At the HSE06 level, a neutral P monovacancy (V_{P}) (4-fold site) in P3 Rb1 Zn4 [No. 166] (32-atom supercell, elemental reference states) (remark: doubtful: it includes the strain energy of another functional's geometry) shows an energy of formation of 2.30 eV. According to HSE06, a neutral Cu monovacancy (V_{Cu}) in a sheet of Cu1 F3 (supercell size: 32 atoms) has a thickness t measured between outermost atomic centres of 2.105 Å, a mean outward displacement of first-shell atoms from the defect site of 0.139 Å and a largest displacement of a host atom of 0.202 Å. According to BEEF-vdW, a Ni-for-Ru substitution (Ni_{Ru}) in Ru1 Ti3 [No. 63] (sublattice concentration 1/8) has an electronic DOS in a window of about ±0.4 eV centered on the Fermi energy of 1.107 states/eV per atom. According to HSE06+D3, a two-dimensional (2D) nanosheet of Hf2 Se4 Te2 Zr1 [No. 8] (thickness of 2 layers) has an EA of 4.85 eV. According to HISS, Hf substituting for Ti (8-fold site) in Ti5Si3 [P63/mcm] (1 in 30) has an electronic DOS in a window of about ±0.4 eV centered on the Fermi energy of 0.382 states/eV per atom. At the r²SCAN+rVV10 level, an Au-for-Si substitution (Au_{Si}) in Mg2 O4 Si1 [No. 164] (sublattice concentration 1/6) shows a total spin moment m_s of the cell of 1 Bohr magnetons and a maximum site-projected spin moment of 0.623 Bohr magnetons. According to PBEsol, TaNb2Al9 [C2/m] has an average volume per atom of 15.6 Å3/atom. At the optPBE-vdW level, As substituting for Si in LaPdSi [P63/mmc] (1 in 8) shows a substitution energy of -1.08 eV.